Q: What does r2SCAN+rVV10 give for P63/mmc AuSn(10-11) on P4/mmm BaNb7O9(001)?
A: The interfacial work of separation is 1.04 J m-2, the shortest interatomic distance across the interface is 2.36 Å and the ΔΦ (film relative to the substrate) is 3.41 eV.

Task: estimate the DFT (r2SCAN) result for the YSi/Si (111) interface, with Ge segregation.
Answer: interface energy 0.79 J m-2